First-principles data

1. O vacancy in the near-interface region of SiO<sub>2</sub> on polar-face 4H-SiC, 3.5 Å into the amorphous SiO2 from interface 1, the Si face, (0001), of 4H-SiC against SiO2, total charge 0, reaction: Si-Si + a free H atom → Si• + H-Si, or a bridge of H: HSE (remark: one path at one site in one model; the start is hardly a minimum; the reactants have a lower arrangement; not checked against measurements) energy of the initial state relative to the neutral site alone and a free H atom 0.42 eV
2. amorphous Ga-Zn oxide (Ga:Zn = 1:5), O atom (bonded to 1 Ga and 3 Zn; 2.81 Å from the defect) at an O vacancy holding one H (charge +1; as H on metal; the missing O was bonded to 1 Ga and 2 Zn; nearest metals Ga at 1.8 Å, Zn at 1.9 Å, Zn at 2.4 Å, Zn at 3.3 Å and Zn at 3.6 Å): LAK on r²SCAN geometries (remark: such values missed their lab check; a learned potential made the glass) quadrupole coupling C_Q of ¹⁷O 2.55 MHz
3. monoclinic HfO2 (P21/c), Sc on Hf's site next to W on Hf's site, charge -1, spin 1, about C1 symmetry, nucleus: Hf with 7 O at 2.04 to 2.25 Å, 3.42 Å from the atom with the most spin: PBEsol on HSE06 geometries (remark: hardly checked against measurements for such a metal; the isotropic part lacks core polarization) isotropic ¹⁷⁷Hf hyperfine coupling a 9.60 MHz, axial ¹⁷⁷Hf hyperfine coupling b (A∥ = a + 2b) 0.29 MHz
4. B1 N1 (F-43m), C<sub>B</sub>–Be<sub>B</sub>, charge 0, atom: Be with 4 N at 1.64 to 1.68 Å, part of the defect: PBEsol ΔSCF on r²SCAN geometries (remark: such values missed their lab check, which had only other elements) core-level Be 1s binding-energy shift (relative to Be on B's site at charge -1) 0.79 eV
5. Ta (Im-3m), migration of the Ir interstitial: optB86b-vdW on r²SCAN geometries (remark: not checked against measurements) solution energy at the highest saddle (against bulk Ir) 2.98 eV
6. 6-atom Zn cluster on clean W<sub>2</sub>N(001) in the tetragonal β-Mo<sub>2</sub>N structure type, before reaction with the surface: GGA-PBEsol (remark: the same calculation in r2SCAN+rVV10 missed its lab check; the surface is metastable, as it has a lower form) energy of the heaped or upright form less the flat-lying form 1.06 eV
7. a shorted capacitor of polar (Pca21) Hf0.5Zr0.5O2 (001) between Mo(110) electrodes, 8 cation planes thick, ordered alloy, bcc Mo strained to fit the film, abrupt single-domain model, polarization counted from cubic fluorite, with Nb in place of all the outermost cations and 1/2 O added for each outermost cation at its top interface, at the bottom electrode: r²SCAN+rVV10 (remark: this method missed its lab check; includes any change in the interface's bonding) change in the electron barrier on polarization switching (pointing away from the electrode minus toward it) 0.12 eV, effective screening length 0.010 Å
8. shorted capacitor of polar (Pca21) Hf0.5Zr0.5O2 (001) on Ti-ended TiN(111) and under Ir(111), 8 cation planes thick, ordered alloy, rock-salt TiN and fcc Ir strained to fit the film, abrupt single-domain model, polarization counted from cubic fluorite, polarized toward the top interface, at the interface that the polarization points away from: r²SCAN+rVV10 (remark: not checked against measurements; the top electrode is strained by up to 6.9%) areal density of contacts from the film's Hf to the electrode's Ti 13.9 per nm², shortest length of contacts from the film's Hf to the electrode's Ti 2.99 Å, mean length of contacts from the film's Hf to the electrode's Ti 3.49 Å
9. reaction ZrF<sub>4</sub>(OH<sub>2</sub>)(g) + e⁻ → ZrF<sub>4</sub>(g) + H<sub>2</sub>O⁺(g) + 2e⁻: CCSD(T)//ωB97X-D3(BJ) (remark: not checked against measurements) thermochemical threshold energy at 0 K 13.25 eV
10. second activated complex formed as HCl splits the aluminum–phosphorus bond of AlCl2(H2O)-PH2 (a cluster mimicking AlP) in aqueous solution, 3 further explicit waters, etchant at 1 mol/L, its parts already together, a path on which the metal first binds the new group; at this point: Al-Cl forms: B3LYP-D4/C-PCM Al-P distance (bond to the leaving group) 2.507 Å, magnitude of the imaginary frequency 66 cm-1, Al-Cl distance (forming bond) 3.151 Å, angle between the forming bond and the bond to the leaving group 74 degrees
11. α-quartz GeO<sub>2</sub> (P3<sub>1</sub>21), Ag<sub>Ge</sub>: r²SCAN (remark: the spin is unsure) unpaired electrons (charge +3) 2, unpaired electrons (charge +2) 3, unpaired electrons (charge 0) 1, unpaired electrons (charge -1) 0.0, unpaired electrons (charge -2) 1, unpaired electrons (charge -3) 0.0
12. an In vacancy near the interface of Al2O3 on In-terminated InP(001), 0.2 Å into the InP from interface 1, the upper cation-terminated (001) face of InP against Al2O3, at a site bonded to 3 O + 2 P: HSE (remark: one site in one model; a charge may be bound only by the small cell; this method missed its lab check) isotropic P-31 hyperfine coupling of the atom with the most spin (charge state -2) 700.2 MHz
13. second intermediate in the aqueous cleavage of the Si-Si bond of Si(OH)-Si at a corner of a ten-atom cage cut from silicon and capped with H, as on a (111) face (a cluster model of silicon) by F⁻ with NH4⁺, 3 further explicit waters, etchant at 1 mol/L, its parts already together, associative path; at this point: with the bond broken and a new group on the center: ωB97M-V/SMD//B3LYP-D4 Si-Si Wiberg bond order (bond to the leaving group) 0.35, intrinsic atomic orbital charge on the central Si 1.00 e, intrinsic atomic orbital charge on the leaving Si -0.19 e, Si-F Wiberg bond order (new bond) 0.48
14. atomic H on RuSi(110) (CsCl structure, Ru/Si termination) precovered with 15.4 F nm⁻², cell cross-section 0.97 nm^2: rev-vdW-DF2 (remark: the surface itself rearranges; the layer rearranges into a lower form than its reference; an adsorbed state may be short-lived; the layer has a lower arrangement that the search missed; the search may have missed a lower arrangement of the layer; may include a further rebuilding of the surface; the layer is metastable) shortest bond from adsorbate H to surface Ru 1.66 Å, shortest bond from adsorbate H to surface Si 1.78 Å
15. intermetallic NiAl (Pm-3m), kink in the [1-11]-directed step bounding the (110) terrace, non-reconstructed vicinal (10 7 -2), kinks 11.6 Å apart, terraces 8.5 Å wide, Al-rich kink (ΔN_Al = +0.5 vs. crystal plus terraces), Al site with CN = 8 (cutoff 2.98 Å): GGA-PBEsol outward displacement from the bulk site (normal to the vicinal surface) -0.07 Å, mean change in its bond lengths from the bulk -0.9 %
16. α-GaN, K<sub>Ga</sub>, in the q = -2 charge state: PBEsol (partly with r²SCAN force constants) + T-matrix (remark: not checked against measurements; the defect's scattering is probably a little low; a charged defect's resonance can depend on the cell's size) lowest resonant phonon-scattering frequency (sharp or broad, from the scattering phase shifts) 2.6 THz